Calculated properties

## ScSi2 (space group #63)
PET-MAD-S 1.6 (machine-learned potential) results
shear modulus (VRH average): 79.66 GPa
aggregate Young's modulus Y (VRH): 184.0 GPa
Voigt-Reuss-Hill Poisson ratio ν_VRH: 0.155
longitudinal wave speed cL in a polycrystal: 7.694 km/s
vt (polycrystal): 4.917 km/s
Debye temperature derived from elastic moduli: 625.8 K

## Al3Te2Se2 (space group #12)
PBEsol+D4 results
volume: 22.3 Å³/atom

## RhRb5SO2 (space group #123)
r2SCAN results
shear modulus (VRH average): 10.80 GPa
aggregate Young's modulus Y (VRH): 28.16 GPa
second-order elastic constant C11: 43.81 GPa
second-order elastic constant C12: 6.99 GPa
second-order elastic constant C13: 13.82 GPa
second-order elastic constant C33: 63.79 GPa

## GaAgY (space group #12)
AM05 results
remark: doubtful: it includes the strain energy of another functional's geometry
E_f: -0.54 eV atom⁻¹

## TiTa2Si3C6 (space group #156)
PBEsol results
shear modulus (VRH average): 82.48 GPa
aggregate Young's modulus Y (VRH): 218.1 GPa
second-order elastic constant C11: 371.2 GPa
second-order elastic constant C12: 121.6 GPa
second-order elastic constant C13: 123.6 GPa
second-order elastic constant C33: 362.3 GPa

## SrGa2P2 (space group P63/mmc)
PBEsol+D3(BJ) results
E_f: -0.71 eV atom⁻¹

## CaLaGdCu6 (space group P63/mmc)
HSE06 results
magnetization M: 0.85 μB/atom

## ZrGeW2Si2 (space group #38)
HSE06 results
volume: 15.5 Å³/atom